Computed values

Formula & Space group & System & Theory & Remark & Total spin magnetic moment of the cell [μ_B] & Largest on-site spin moment [μ_B] \\
\hline
ordered AlP$_{0.5}$As$_{0.5}$ & R3m & substitutional cadmium impurity at the aluminum site (CdAl) (next to 4 As), 1 of 16 replaced & HSEsol & doubtful & 0.000 & 0.000 \\
MoW$_{3}$S$_{2}$Se$_{6}$ & P3m1 & substitutional iodine impurity at the sulfur site (IS) (next to 3 Mo), 1 of 6 replaced & LDA & doubtful & 0.254 & 0.050 \\